Calculated properties

BeZnO2 (I-42d, #122); PBE0@PBE; theoretical widest gap near the Fermi level 5.202 eV; theoretical gap between filled and empty levels 5.202 eV
AlB2N2P (Cm, #8), O_N (next to 1 B), x_O = 8.33%; LDA; theoretical widest gap near the Fermi level 0.373 eV; theoretical gap between filled and empty levels 0.000 eV